Relaxed structures from a DFT study of Cd on Ga's site at the perfect basal screw dislocation in GaN (P63mc)

They can include metastable forms and reference structures, such as a clean host or a free molecule. Learned potentials proposed many of the starting structures, and made any amorphous part.

The defect in the dipole's cell (CdGa287N288, charge -1), relaxed in r2SCAN:
576
Lattice="16.6421 -15.5336 1.5917 16.5744 15.5336 -1.592 0 0 12.7345" pbc="T T T"
N 23.253 7.479 -0.674
Ga 10.363 8.08 -0.621
N 12.203 7.447 -0.47
Ga 21.423 8.101 -0.513
N 21.428 10.056 -0.494
Ga 12.205 10.669 -0.485
N 21.426 4.874 -0.398
Ga 12.217 5.498 -0.413
N 17.733 7.459 -0.405
Ga 15.895 8.091 -0.396
N 15.896 10.042 -0.4
Ga 17.735 10.68 -0.396
N 15.901 4.865 -0.309
Ga 17.74 5.507 -0.32
N 17.731 12.632 -0.323
Ga 15.892 13.267 -0.299
N 23.067 2.15 -0.18
N 12.201 2.262 -0.179
Ga 21.355 2.916 -0.181
N 17.719 2.275 -0.127
Ga 15.891 2.915 -0.14
N 15.925 -0.317 0.143
Ga 17.758 0.328 0.123
N 21.409 -0.359 0.233
Ga 12.239 0.316 0.185
N 3.861 2.273 0.206
Ga 29.746 2.912 0.178
N 17.768 -2.905 0.33
Ga 15.931 -2.267 0.303
Ga 23.221 0.307 0.348
N 25.988 2.252 0.307
N 12.246 -2.915 0.39
Ga 21.448 -2.289 0.434
N 10.428 -0.324 0.379
Ga 10.412 -2.27 0.531
N 23.292 -2.9 0.647
Ga 7.609 2.901 0.562
N 7.612 4.85 0.613
Ga 26.044 5.478 0.6
N 10.407 -5.491 0.652
Ga 23.307 -4.849 0.664
N 27.01 -5.505 0.947
Ga 6.699 -4.853 0.935
Ga 24.2 8.092 0.884
N 6.688 -2.893 0.964
N 24.216 4.849 0.981
Ga 9.442 5.488 0.968
N 9.428 7.439 0.956
Ga 27.012 -2.266 1.066
Ga 24.186 2.891 1.109
N 20.492 7.465 1.094
Ga 13.131 8.087 1.128
N 13.134 10.035 1.113
Ga 20.5 10.682 1.114
N 28.848 -2.919 1.204
Ga 4.853 -2.272 1.174
N 27.027 -0.324 1.221
N 9.39 2.246 1.246
N 13.143 4.858 1.203
Ga 20.498 5.512 1.192
N 14.971 7.454 1.196
Ga 18.656 8.095 1.181
N 18.659 10.047 1.188
Ga 14.971 10.676 1.193
Ga 6.644 0.348 1.316
N 18.655 4.874 1.281
Ga 14.979 5.503 1.269
N 14.97 12.625 1.277
Ga 18.656 13.268 1.276
N 4.837 -0.32 1.389
Ga 28.839 0.318 1.406
N 20.418 2.267 1.442
Ga 13.132 2.911 1.403
N 32.536 -0.318 1.453
Ga 1.146 0.329 1.478
N 14.963 2.271 1.468
Ga 18.619 2.922 1.46
N 15.009 -13.263 1.717
Ga 18.68 -12.613 1.747
N 18.668 -0.322 1.748
Ga 14.999 0.322 1.718
N 13.173 -0.322 1.792
Ga 20.495 0.332 1.77
N 28.812 2.264 1.756
Ga 4.795 2.925 1.837
N 18.699 -10.662 1.908
Ga 15.014 -10.031 1.911
N 15.008 -2.909 1.91
Ga 18.688 -2.268 1.919
Ga 26.978 2.907 1.903
N 13.183 -10.673 1.971
Ga 20.534 -10.022 1.998
N 15.011 -8.08 1.989
Ga 18.694 -7.44 2.008
N 18.695 -5.492 2.003
Ga 15.01 -4.858 1.993
N 20.522 -2.913 2.031
Ga 13.171 -2.272 1.956
Ga 9.444 0.317 1.962
N 6.589 2.24 2.025
N 20.534 -8.075 2.098
Ga 13.168 -7.449 2.053
N 13.173 -5.498 2.072
Ga 20.536 -4.859 2.082
N 24.281 -0.325 2.066
N 9.462 -8.093 2.22
N 9.462 -2.902 2.165
N 26.996 4.853 2.157
Ga 6.663 5.487 2.194
Ga 24.234 -7.45 2.307
N 24.24 -5.497 2.279
Ga 9.472 -4.854 2.255
Ga 24.242 -2.26 2.254
N 7.635 -5.484 2.51
Ga 26.078 -4.858 2.525
Ga 7.638 -2.258 2.545
N 23.265 7.447 2.496
N 26.069 -2.912 2.618
N 10.386 4.848 2.6
Ga 23.27 5.489 2.583
Ga 10.362 8.082 2.562
N 12.203 7.448 2.712
Ga 21.429 8.092 2.669
N 21.433 10.047 2.689
Ga 12.205 10.671 2.699
N 3.919 -2.899 2.766
Ga 29.772 -2.27 2.821
N 7.686 -0.313 2.757
Ga 26.044 0.325 2.82
N 23.187 2.24 2.829
Ga 10.375 2.905 2.836
N 21.426 4.875 2.782
Ga 12.217 5.499 2.77
N 17.731 7.461 2.78
Ga 15.893 8.093 2.788
N 15.896 10.042 2.783
Ga 17.735 10.681 2.788
N 15.897 4.866 2.876
Ga 17.736 5.51 2.866
N 17.732 12.632 2.86
Ga 15.893 13.267 2.883
N 2.078 -0.315 3.043
N 29.781 -0.322 2.982
Ga 3.901 0.338 3.029
N 12.2 2.262 3.004
Ga 21.394 2.918 2.967
Ga 31.604 0.323 3.06
N 17.701 2.275 3.071
Ga 15.879 2.916 3.05
N 17.76 -13.259 3.317
Ga 15.928 -12.618 3.321
N 15.92 -0.319 3.33
Ga 17.749 0.329 3.313
N 21.438 -0.323 3.411
Ga 12.239 0.317 3.368
N 3.863 2.274 3.389
Ga 29.742 2.914 3.356
N 15.941 -10.668 3.489
Ga 17.774 -10.025 3.505
N 17.765 -2.904 3.519
Ga 15.928 -2.267 3.488
Ga 23.25 0.354 3.512
N 25.999 2.257 3.5
N 21.464 -10.659 3.591
Ga 12.25 -10.034 3.585
N 17.772 -8.076 3.593
Ga 15.932 -7.442 3.581
N 15.934 -5.492 3.587
Ga 17.772 -4.853 3.587
N 12.245 -2.917 3.574
Ga 21.46 -2.269 3.618
N 10.428 -0.324 3.563
N 12.241 -8.082 3.651
Ga 21.465 -7.443 3.706
N 21.469 -5.493 3.689
Ga 12.243 -4.866 3.668
Ga 10.412 -2.269 3.715
Ga 7.608 2.901 3.745
Ga 10.396 -7.454 3.798
N 10.405 -5.498 3.832
N 23.295 -2.898 3.834
N 7.612 4.85 3.796
Ga 26.051 5.491 3.794
N 23.301 -8.094 3.877
Ga 23.308 -4.848 3.85
N 27.01 -5.502 4.129
Ga 6.699 -4.847 4.121
N 6.688 -2.89 4.148
N 9.429 7.439 4.139
Ga 24.2 8.085 4.064
Ga 27.014 -2.264 4.25
N 24.225 4.864 4.165
Ga 9.442 5.488 4.151
Ga 24.214 2.911 4.263
N 20.495 7.464 4.275
Ga 13.13 8.087 4.311
N 13.135 10.034 4.295
Ga 20.502 10.679 4.297
N 28.85 -2.918 4.387
Ga 4.851 -2.271 4.358
N 27.033 -0.322 4.4
N 9.39 2.247 4.43
N 13.141 4.859 4.386
Ga 20.5 5.512 4.375
N 14.969 7.454 4.38
Ga 18.658 8.096 4.363
N 18.66 10.048 4.371
Ga 14.971 10.677 4.376
Ga 6.644 0.348 4.5
N 18.658 4.874 4.463
Ga 14.976 5.505 4.453
N 14.974 12.625 4.46
Ga 18.655 13.268 4.46
N 4.837 -0.319 4.573
N 32.539 -0.317 4.632
Ga 28.844 0.32 4.589
N 20.456 2.276 4.596
Ga 13.127 2.912 4.588
Ga 18.638 2.922 4.633
Ga 1.149 0.329 4.66
N 14.954 2.27 4.654
N 15.005 -13.261 4.895
Ga 18.683 -12.612 4.929
N 18.681 -0.315 4.929
Ga 14.995 0.322 4.904
N 28.821 2.266 4.936
N 13.171 -0.323 4.976
Ga 20.51 0.342 4.955
Ga 4.794 2.925 5.021
N 18.7 -10.662 5.09
Ga 15.015 -10.029 5.094
N 15.007 -2.908 5.095
Ga 13.169 -2.272 5.14
Ga 18.693 -2.263 5.102
Ga 9.444 0.318 5.146
Ga 26.99 2.911 5.093
N 13.183 -10.671 5.153
Ga 20.535 -10.022 5.181
N 15.01 -8.078 5.172
Ga 13.168 -7.446 5.236
Ga 18.696 -7.437 5.192
N 18.698 -5.488 5.187
Ga 15.009 -4.857 5.177
N 20.529 -2.901 5.211
N 24.284 -0.306 5.242
N 6.589 2.24 5.208
N 20.534 -8.075 5.282
N 13.172 -5.496 5.255
Ga 20.539 -4.851 5.264
N 9.462 -2.905 5.348
N 27.002 4.858 5.342
N 9.465 -8.086 5.406
Ga 9.471 -4.858 5.436
Ga 24.244 -2.246 5.438
Ga 6.662 5.487 5.378
Ga 24.235 -7.45 5.49
N 24.241 -5.499 5.462
N 7.633 -5.49 5.689
Ga 26.077 -4.856 5.708
Ga 7.639 -2.256 5.728
N 23.265 7.451 5.675
Ga 10.363 8.081 5.745
N 26.069 -2.91 5.8
N 10.385 4.848 5.784
Ga 23.273 5.492 5.77
N 3.919 -2.9 5.949
N 7.686 -0.312 5.941
N 23.208 2.261 5.938
N 12.204 7.448 5.896
Ga 21.429 8.092 5.853
N 21.433 10.048 5.872
Ga 12.208 10.668 5.882
Ga 29.777 -2.27 6.004
Ga 26.053 0.328 6.005
Ga 10.374 2.906 6.021
N 21.427 4.883 5.964
Ga 12.217 5.499 5.955
Ga 17.735 5.511 6.048
N 17.731 7.462 5.961
Ga 15.893 8.093 5.971
N 15.895 10.043 5.967
Ga 17.734 10.681 5.971
N 17.731 12.632 6.044
Ga 21.408 2.926 6.14
N 15.898 4.867 6.057
Ga 15.892 13.267 6.068
N 2.076 -0.315 6.228
N 29.792 -0.323 6.16
Ga 3.9 0.339 6.213
Ga 31.612 0.324 6.241
N 12.198 2.262 6.19
N 17.706 2.276 6.241
Ga 15.883 2.916 6.229
N 17.764 -13.259 6.497
Ga 15.933 -12.616 6.498
N 15.924 -0.317 6.512
Ga 17.755 0.331 6.494
Ga 29.765 2.919 6.529
N 21.451 -0.313 6.593
Ga 12.238 0.317 6.553
N 3.861 2.274 6.573
N 15.943 -10.666 6.67
Ga 17.776 -10.023 6.687
N 17.768 -2.902 6.701
Ga 15.93 -2.266 6.671
N 10.427 -0.324 6.747
Ga 23.259 0.382 6.702
N 26.013 2.255 6.669
N 21.463 -10.659 6.774
Ga 12.254 -10.03 6.77
N 12.243 -8.077 6.834
N 17.774 -8.074 6.776
Ga 15.933 -7.44 6.763
N 15.935 -5.49 6.77
Ga 17.774 -4.851 6.77
N 12.245 -2.916 6.758
Ga 21.467 -2.261 6.802
Ga 21.465 -7.442 6.888
N 21.469 -5.493 6.871
Ga 12.244 -4.864 6.852
Ga 10.412 -2.268 6.898
Ga 7.608 2.901 6.93
Ga 10.399 -7.448 6.985
N 10.405 -5.494 7.014
Ga 23.308 -4.848 7.031
N 23.298 -2.9 7.013
N 7.612 4.85 6.98
Ga 26.052 5.495 6.981
N 23.301 -8.094 7.06
Ga 24.201 8.097 7.243
N 27.012 -5.505 7.31
Ga 6.698 -4.846 7.302
N 6.688 -2.889 7.33
N 24.226 4.865 7.344
Ga 9.441 5.488 7.335
N 9.429 7.439 7.323
Ga 27.022 -2.269 7.431
Ga 24.222 2.906 7.428
Ga 4.851 -2.27 7.541
N 20.492 7.466 7.457
Ga 13.131 8.085 7.496
Ga 18.657 8.096 7.546
N 13.135 10.032 7.48
Ga 20.5 10.682 7.48
N 28.857 -2.922 7.569
N 27.058 -0.334 7.569
N 9.389 2.246 7.614
N 13.143 4.859 7.57
N 18.655 4.879 7.644
Ga 14.979 5.503 7.637
Ga 20.498 5.513 7.558
N 14.971 7.453 7.564
N 18.659 10.048 7.554
Ga 14.971 10.676 7.561
N 14.972 12.625 7.645
Ga 18.654 13.268 7.644
Ga 6.643 0.348 7.684
N 4.836 -0.319 7.756
N 32.536 -0.317 7.819
Ga 1.146 0.329 7.845
Ga 28.86 0.323 7.766
N 14.962 2.272 7.838
N 20.437 2.283 7.755
Ga 13.131 2.912 7.772
Ga 18.633 2.927 7.808
N 15.022 -13.262 8.072
Ga 18.68 -12.612 8.113
N 18.686 -0.314 8.109
Ga 14.999 0.323 8.086
Ga 20.516 0.353 8.133
N 28.863 2.266 8.098
N 13.173 -0.322 8.159
Ga 4.793 2.924 8.205
N 13.19 -10.666 8.333
N 18.699 -10.662 8.274
Ga 15.02 -10.027 8.277
N 15.008 -2.907 8.278
Ga 13.171 -2.271 8.323
Ga 18.696 -2.261 8.284
Ga 9.444 0.317 8.33
Ga 27.031 2.907 8.251
Ga 20.534 -10.022 8.365
N 15.014 -8.076 8.354
Ga 13.171 -7.444 8.419
Ga 18.696 -7.437 8.376
N 13.174 -5.494 8.438
N 18.699 -5.488 8.37
Ga 15.011 -4.856 8.36
Ga 20.54 -4.852 8.446
N 20.531 -2.903 8.39
N 24.332 -0.341 8.407
N 6.588 2.24 8.392
N 20.534 -8.075 8.464
N 9.463 -2.9 8.53
N 27.009 4.863 8.52
N 9.465 -8.079 8.589
N 24.242 -5.499 8.644
Ga 9.473 -4.852 8.619
Ga 24.258 -2.263 8.616
Ga 6.662 5.487 8.561
Ga 24.235 -7.45 8.674
N 23.257 7.482 8.843
N 7.636 -5.48 8.87
Ga 26.082 -4.862 8.891
Ga 7.638 -2.258 8.913
Ga 23.272 5.519 8.945
Ga 10.363 8.079 8.93
N 26.082 -2.921 8.984
N 23.137 2.153 8.952
N 10.386 4.848 8.967
Ga 21.426 8.101 9.033
N 3.918 -2.898 9.131
N 7.685 -0.313 9.125
N 21.428 4.882 9.143
Ga 12.217 5.498 9.138
N 12.204 7.447 9.081
N 17.733 7.461 9.146
N 21.428 10.055 9.056
Ga 12.208 10.665 9.067
Ga 29.773 -2.271 9.19
Ga 26.1 0.319 9.176
Ga 10.375 2.905 9.204
N 15.901 4.866 9.242
Ga 17.739 5.51 9.233
Ga 15.894 8.092 9.155
N 15.895 10.042 9.151
Ga 17.735 10.68 9.155
N 17.731 12.632 9.228
Ga 21.423 2.924 9.293
Ga 15.891 13.266 9.253
N 2.076 -0.315 9.412
N 29.783 -0.324 9.352
Ga 3.9 0.338 9.397
Ga 31.605 0.323 9.429
N 12.2 2.262 9.373
N 17.717 2.277 9.427
Ga 15.89 2.916 9.414
N 17.762 -13.259 9.683
Ga 15.929 -12.618 9.687
N 15.927 -0.316 9.695
Ga 12.239 0.316 9.736
Ga 17.759 0.33 9.675
Ga 29.749 2.908 9.723
N 21.451 -0.324 9.771
Ga 23.266 0.367 9.809
N 26.169 2.183 9.782
N 3.86 2.274 9.757
N 15.942 -10.668 9.856
Ga 17.775 -10.025 9.872
Ga 15.933 -7.441 9.948
N 12.247 -2.914 9.941
N 17.768 -2.902 9.881
Ga 15.931 -2.266 9.854
N 10.428 -0.324 9.931
N 21.463 -10.659 9.958
Ga 12.257 -10.029 9.952
N 12.248 -8.076 10.016
N 17.773 -8.076 9.959
N 15.935 -5.491 9.954
Ga 12.246 -4.862 10.036
Ga 17.774 -4.852 9.952
Ga 21.468 -2.268 9.982
Ga 21.465 -7.444 10.071
N 21.47 -5.495 10.052
Ga 10.412 -2.27 10.083
Ga 7.608 2.901 10.113
N 23.301 -8.096 10.243
Ga 10.405 -7.44 10.165
N 10.408 -5.486 10.195
Ga 23.309 -4.85 10.215
N 23.301 -2.902 10.195
N 7.611 4.849 10.164
Ga 26.048 5.512 10.156
Ga 24.201 8.07 10.43
N 27.011 -5.506 10.498
Ga 6.699 -4.852 10.489
N 6.688 -2.892 10.514
N 24.22 5.048 10.518
Ga 9.441 5.487 10.519
N 9.429 7.438 10.507
Ga 27.017 -2.279 10.623
N 20.497 7.464 10.642
Ga 4.852 -2.272 10.724
Ga 20.507 5.507 10.741
N 14.971 7.453 10.747
Ga 13.131 8.085 10.68
Ga 18.66 8.094 10.73
N 13.135 10.032 10.665
N 18.659 10.047 10.738
Ga 14.971 10.676 10.745
Ga 20.499 10.684 10.664
N 28.855 -2.926 10.756
N 27.04 -0.352 10.788
N 9.39 2.247 10.798
Cd 24.214 2.86 10.763
N 13.144 4.858 10.754
N 18.663 4.873 10.829
Ga 14.98 5.503 10.82
N 14.972 12.624 10.829
Ga 18.654 13.269 10.827
N 4.837 -0.319 10.94
Ga 6.643 0.347 10.868
N 32.535 -0.318 11.004
Ga 1.145 0.329 11.029
Ga 28.84 0.315 10.961
N 14.963 2.271 11.019
N 20.478 2.275 10.952
Ga 13.133 2.911 10.954
Ga 18.655 2.919 10.991
N 15.013 -13.263 11.264
Ga 18.679 -12.613 11.298
N 13.174 -0.322 11.342
N 18.686 -0.315 11.291
Ga 15 0.322 11.268
Ga 20.523 0.337 11.316
N 28.839 2.259 11.313
Ga 4.793 2.924 11.389
Ga 26.995 2.89 11.423
N 13.185 -10.674 11.52
N 18.699 -10.662 11.458
Ga 15.015 -10.031 11.462
Ga 20.534 -10.022 11.549
N 15.011 -8.079 11.539
Ga 15.01 -4.858 11.544
N 15.009 -2.908 11.461
Ga 13.171 -2.271 11.507
Ga 18.695 -2.264 11.465
Ga 9.444 0.317 11.513
N 20.534 -8.075 11.648
Ga 13.169 -7.447 11.605
Ga 18.694 -7.44 11.559
N 13.173 -5.496 11.623
N 18.696 -5.492 11.553
Ga 20.538 -4.86 11.626
N 20.527 -2.915 11.567
N 24.277 -0.312 11.615
N 6.588 2.24 11.576
N 9.462 -2.905 11.715
N 26.999 4.841 11.701
Ga 6.662 5.487 11.745
N 9.483 -8.057 11.769
N 24.239 -5.501 11.829
Ga 9.47 -4.861 11.805
Ga 24.243 -2.251 11.799
Ga 24.234 -7.452 11.858
N 7.633 -5.492 12.057
Ga 26.076 -4.862 12.077
Ga 7.639 -2.26 12.096
Ga 23.27 5.516 12.129
N 26.065 -2.919 12.173
N 10.386 4.848 12.151
N 3.918 -2.897 12.316
N 7.686 -0.314 12.308
Ga 29.773 -2.272 12.373
Ga 26.036 0.319 12.369
Ga 10.376 2.905 12.387
N 29.783 -0.326 12.539
N 2.076 -0.315 12.596
Ga 3.9 0.338 12.581
Ga 31.604 0.323 12.613
N 17.76 -13.259 12.868
Ga 15.927 -12.619 12.873
N 15.94 -10.669 13.041
N 21.463 -10.659 13.142
Ga 12.249 -10.039 13.135
Ga 17.773 -10.026 13.056
N 17.772 -8.077 13.144
Ga 15.932 -7.442 13.131
N 15.934 -5.492 13.137
Ga 17.773 -4.854 13.136
N 12.244 -8.084 13.203
N 21.467 -5.494 13.238
Ga 12.245 -4.864 13.221
Ga 21.465 -7.444 13.256
N 23.301 -8.095 13.428
Ga 10.401 -7.445 13.353
